Computed values

With LAK + defect scattering theory, we obtain for F on Si's site in MoSi2 in I4/mmm (remark: not checked against measurements; only the initial slope, as a whole at.% may add far less; may not be converged with the cell's size) a residual resistivity in the dilute limit (averaged over directions) of 357 μΩ cm per at.%.
With PBEsol + defect scattering theory, we obtain for off-center N on Si's site in orthorhombic PtSi in Pnma (remark: not checked against measurements; the crystal distorts easily, so it may depend on the cell; a host atom left its site as it relaxed; may depend on the cell's size) a residual resistivity in the dilute limit (averaged over directions) of 53.7 μΩ cm per at.%, a residual resistivity in the dilute limit (along a) of 40.8 μΩ cm per at.%, a residual resistivity in the dilute limit (along b) of 48.4 μΩ cm per at.% and a residual resistivity in the dilute limit (along c) of 71.8 μΩ cm per at.%.
Calculations on off-center Cl on Si's site in orthorhombic LuSi in Cmcm with RPBE + defect scattering theory (remark: not checked against measurements) yield a residual resistivity in the dilute limit (averaged over directions) of 31.7 μΩ cm per at.%.
With PBEsol + defect scattering theory, we obtain for Ga on Al's site in RuAl in Pm-3m (remark: not checked against measurements) a residual resistivity in the dilute limit of 0.359 μΩ cm per at.%.
With RPBE + defect scattering theory, we obtain for Si on Ni's site in Ni2Si in Pnma (the 4c Ni site whose nearest neighbor is Si at 2.32 Å) (remark: not checked against measurements) a residual resistivity in the dilute limit (averaged over directions) of 22.4 μΩ cm per at.%.
With r2SCAN + defect scattering theory, we obtain for off-center N on Si's site in RhSi in Pnma (remark: not checked against measurements; only the initial slope, as a whole at.% may add far less) a residual resistivity in the dilute limit (averaged over directions) of 177 μΩ cm per at.%, a residual resistivity in the dilute limit (along a) of 398 μΩ cm per at.%, a residual resistivity in the dilute limit (along b) of 29.3 μΩ cm per at.% and a residual resistivity in the dilute limit (along c) of 104 μΩ cm per at.%.
Calculations on a silicon-on-platinum antisite defect in tetragonal Pt$_2$Si in I4/mmm with PBEsol + defect scattering theory (remark: not checked against measurements; spin-orbit coupling would change it) yield a residual resistivity in the dilute limit (averaged over directions) of 18.9 μΩ cm per at.%.
With RPBE + defect scattering theory, we obtain for off-center C on Al's site in hexagonal Al$_3$Ir in P6$_3$/mmc (the 2b Al site) (remark: not checked against measurements; the lattice has imaginary phonons in one or more functionals; a host atom left its site as it relaxed; may depend on the cell's size) a residual resistivity in the dilute limit (averaged over directions) of 53.0 μΩ cm per at.%.
Calculations on a silicon vacancy in hexagonal Pd$_2$Si in P$\bar{6}$2m (the 1b Si site) with PBEsol + defect scattering theory (remark: not checked against measurements; the crystal distorts easily, so it may depend on the cell; may not be converged with the cell's size) yield a residual resistivity in the dilute limit (averaged over directions) of 32.4 μΩ cm per at.%.
Calculations on an aluminum-on-lithium antisite defect in cubic Al$_3$Li in Pm$\bar{3}$m with LAK + defect scattering theory (remark: not checked against measurements) yield a residual resistivity in the dilute limit of 1.82 μΩ cm per at.%.
With RPBE + defect scattering theory, we obtain for interstitial aluminum in tetragonal Al$_3$Zr in I4/mmm (D023 structure) (remark: not checked against measurements; may not be converged with the cell's size; a host atom left its site as it relaxed; another form has nearly the same energy) a residual resistivity in the dilute limit (averaged over directions) of 11.4 μΩ cm per at.%.
Calculations on ruthenium incorporated on the aluminum sublattice in monoclinic CuAl in C2/m (the 4i Al site whose nearest neighbor is Cu at 2.50 Å, cell with β = 125°) with RPBE + defect scattering theory (remark: not checked against measurements) yield a residual resistivity in the dilute limit (averaged over directions) of 28.6 μΩ cm per at.%.
With LAK + defect scattering theory, we obtain for a silicon-on-tantalum antisite defect in tetragonal Ta$_2$Si in I4/mcm (remark: not checked against measurements; spin-orbit coupling would change it) a residual resistivity in the dilute limit (averaged over directions) of 29.3 μΩ cm per at.%.
With r2SCAN + defect scattering theory, we obtain for a silver interstitial in cubic CoSi$_2$ in Fm$\bar{3}$m (remark: not checked against measurements) a residual resistivity in the dilute limit of 9.16 μΩ cm per at.%.
With RPBE + defect scattering theory, we obtain for interstitial vanadium in tetragonal Al$_3$V in I4/mmm (D022 structure) (remark: not checked against measurements; only the initial slope, as a whole at.% may add far less; may not be converged with the cell's size; a host atom left its site as it relaxed) a residual resistivity in the dilute limit (averaged over directions) of 304 μΩ cm per at.%.
Calculations on interstitial O in Re2Al in I4/mmm with PBEsol + defect scattering theory (remark: not checked against measurements) yield a residual resistivity in the dilute limit (averaged over directions) of 16.4 μΩ cm per at.%.